Task: estimate the HSE06 result for a H interstitial in cubic Y2O3 [Ia-3] (M_tot = 1 μ_B at q = 0, M_tot = 0 μ_B at q = -1, metastable state at q = 0) (remark: one charge is never the lowest (negative U); such values missed their lab check).
Answer: emission FWHM at 0 K for electron capture in charge state 0 0.59 eV

Task: estimate the transition-state theory on HSE06-D3(BJ)//r²SCAN+rVV10 result for the reaction SH* → S* + H* (decomposition of an adsorbed fragment; the group's H moves to a surface As atom that is three or more bonds from its site, and its S atom bonds to a surface In atom that is two bonds from its site) at two bonded surface atoms (In-SH and As-H) on otherwise clean InAs(110) (1.57 nm² cell) (remark: r2SCAN+rVV10 missed its lab check on barriers).
Answer: log10 of the rate constant in s⁻¹ at 400 °C 4.3, log10 of the rate constant in s⁻¹ at 550 °C 5.5 and log10 of the rate constant in s⁻¹ at 700 °C 6.4

Task: estimate the HSE06 on r²SCAN geometries result for a Ga atom (bonded to 4 O; 2.67 Å from the defect) at an O vacancy holding two H (charge 0; as two H on metals; the missing O was bonded to 2 Ga and 1 Zn; nearest metals Ga at 1.7 Å, Ga at 1.9 Å, Zn at 2.0 Å, Ga at 3.0 Å and Ga at 3.2 Å) in amorphous gallium zinc oxide with an atomic Ga:Zn ratio of 5:1 (remark: such values missed their lab check; a learned potential made the glass).
Answer: C_Q(⁷¹Ga) 18.0 MHz

Task: estimate the PBE0-D3(BJ) on r²SCAN+rVV10 geometries result for the reaction Mg-O + H2 → Mg-H + H-O of one molecule with one Mg-O bond in vitreous MgSiO3 (one typical reaction site, bond length 2.21 Å, first shell of the attacked Mg: 5 O, of the leaving O: 2 Si and 1 Mg at 90° and 120° to the bond) (remark: not checked against measurements; a learned potential made the glass; other bonds change too; the search is unsure in glasses with a metal).
Answer: pre-reactive complex energy relative to the separated reactants (free molecule and empty glass) -0.05 eV

Q: What does PBE0-D3(BJ)/SMD//B3LYP-D4 with no outer waters and a literature proton hydration energy give for the aqueous acid–base equilibrium [Te(HO2)(OH)3] ⇌ H⁺ + [TeO(HO2)(OH)2]⁻ (ligand, in any protonation state: peroxide) (remark: the same calculation in ωB97M-V/SMD missed its lab check; the method's mean absolute error on like measurements is 4.1 log units)?
A: The pKa value at 25 °C is 8.4.

Q: What does rev-vdW-DF2 give for the reaction Si3H8* → SiH3SiH2* + SiH3* on Ni/Si-terminated NiSi(111) precovered with 0.6 iPr-dad per nm² (1.54 nm² cell, iPr-dad: 1,4-diisopropyl-1,4-diazabutadiene) (remark: a lower path, on which other bonds change too, may exist)?
A: The r‡(Si–Si), breaking bond is 2.54 Å, the imaginary frequency of the transition state (magnitude, rigid slab) is 115 cm^-1, the q_ads(TS), net Bader charge is -0.21 e and the ZPVE correction to the forward barrier height is -0.09 eV.

Task: estimate the optB88-vdW//rev-vdW-DF2 result for the surface reaction CH3CH(CH3)OH_ads → CH3C(CH3)OH_ads + H_ads on Rh(111) with 9.9 × 10¹⁴ cm⁻² of preadsorbed F (cell cross-section 1.01 nm^2) (remark: the same calculation in rev-vdW-DF2 missed its lab check on clean surfaces' barriers; the barrier may be too high, as the path starts above the reactants' lowest state; any barrier to entering the layer is left out; only an estimate, as no saddle converged).
Answer: transition-state energy relative to the gas-phase reactant -0.46 eV

Q: What does HSE06 give for an O vacancy with added N near the interface of SiO2 on Si(001) (model 2) (0.8 Å into the Si from interface 1) (remark: one site in one model; shallow levels aren't counted; includes a wider rearrangement of the stack; its depth differs with its charge)?
A: The ground-state charge state in the p-type limit (E_F at the Si VBM) is 1 e and the q at E_F = E_CBM of Si is 0.00 e.

Q: What does PBEsol on rescaled r²SCAN geometries give for an excess boron atom in a-TiSi (in one cell, at the most stable site, with nearby atoms Si 2.00, Si 2.04, Si 2.04, Ti 2.34, Ti 2.47, Ti 2.49, Ti 2.54, Ti 2.60, Ti 2.74 Å away, without zero-point energy) (remark: not checked against measurements; a learned potential made the glass)?
A: The solution energy at the most stable site per atom, relative to α-rhombohedral B is -0.68 eV.

Task: estimate the PBEsol result for wurtzite Zn0.67Mg0.33O with 4.17% of the anions replaced by S (fully relaxed, one Zn32Mg16O46S2 SQS, lowest unconstrained polarization switching pathway found for 48 f.u.) (remark: not checked against measurements).
Answer: energy barrier to polarisation reversal, ΔE_b 53.6 meV per formula unit

Task: estimate the HISS result for a Si dangling bond (backed by two Si and one O) with added O near the interface of HfO2/SiO2 on Si(001) (depth 0.5 Å in the Si, lower (001) face against SiO2, interface 4) (remark: one site in one model; the site was built around H, so may be tight; a lower structure may be missing; the passivant also bonds to other atoms; includes a wider rearrangement of the stack; not checked against measurements).
Answer: O binding energy at fixed charge state q = -1 (free-atom reference, positive = bound) 6.85 eV, binding energy E_b with respect to a free O atom (E_F at the Si VBM, E_b > 0 if bound) 5.05 eV, binding energy referenced to a single O atom in vacuum (Fermi level midway between the Si VBM and CBM, positive for exothermic binding) 6.10 eV and O binding energy with respect to the isolated atom, Fermi energy at the conduction-band edge of Si (positive if binding is favourable) 6.81 eV

Task: estimate the harmonic transition-state theory on rev-vdW-DF2 result for the reaction Co(acac)2* → Co(CH3C(O)CHC(CH2)O)(acac)* + H* on Co/Si-terminated CoSi(100) precovered with 14.1 Si per nm² (1.56 nm² cell, acac: acetylacetonate) (remark: this method missed its lab check on clean surfaces' barriers; the surface itself rearranges; may be too fast, as any rise to the separated fragments isn't counted).
Answer: common logarithm of the reaction probability per molecule striking the surface from the gas at 300 °C 0.0

Q: What does r²SCAN+rVV10 give for an O atom (bonded to C, and to 2 Hf of the surface) of intact adsorbed HCOOH on amorphous HfO2 with 6.7 F per nm² (coverage 0.84 per nm²) (remark: one small patch, and a learned potential made the glass; the surface is metastable, as it has a lower form; at best metastable, as a reacted form is lower; a bond of the surface opens)?
A: The bond length d(O-C) is 1.25 Å, the min. O-Hf bond length (to surface) is 2.23 Å, the max. O-Hf bond length (adsorbate-substrate) is 2.64 Å and the height above the topmost non-hydrogen atom of the adsorbate-free surface is -1.8 Å.

Q: What does DD-RSH-CAM give for Gd on Cd's site in Mg3CdTe4 [P-43m] (an ordered alloy) (remark: a lower state may be missing; a charge may not be stable; this method missed its lab check on levels)?
A: The ZPL energy for hole capture by the 0 charge state is 3.13 eV, the relaxation energy E_rel (hole capture, initial charge 0) is 0.76 eV, the average vibrational quantum for hole capture by a center of charge 0 is 19 meV, the HR factor S, lower limit (h⁺ capture, charge state 0) is 39.8, the classical activation energy for non-radiative capture of a hole by the defect with charge 0 is 1.83 eV and the peak photon energy emitted if hole capture by the 0 charge state is radiative is 2.36 eV.

Q: What does ωB97M-V/SMD//B3LYP-D4 give for the second transition state in the aqueous cleavage of the Ge-O bond of GeH3-OH by acid hydrolysis with H3O⁺ (3 further explicit waters, etchant at 1 mol/L, associative path; at this point: Ge-O breaks and H transfer)?
A: The Wiberg bond index of the Ge–O bond to the leaving group is 0.16, the IAO partial charge of the central Ge is 0.80 e and the IAO-derived partial atomic charge on the O being displaced is -0.74 e.

Task: estimate the PBEsol on HSE06 geometries result for the O vacancy complexed with Ga at the Hf position in Hf1 O4 Zr1 [Pc] (polar orthorhombic phase, Hf and Zr in alternate (001) planes, charge +2, spin 1/2, on the O site with 2 Hf and 1 Zr at a mean 2.11 Å, about C1 symmetry, nucleus: O with 2 Hf at 2.01 to 2.21 Å and 1 Zr at 2.15 Å, 2.7 Å from the atom with the most spin).
Answer: ¹⁷O hyperfine coupling (A_xx + A_yy + A_zz)/3 -4.26 MHz, anisotropic part b of the ¹⁷O hyperfine interaction (A∥ = a_iso + 2b) -11.4 MHz, ¹⁷O quadrupolar coupling constant C_Q 1.47 MHz and ∫(ρ↑ − ρ↓) dV over the atom's Voronoi cell 0.071 electrons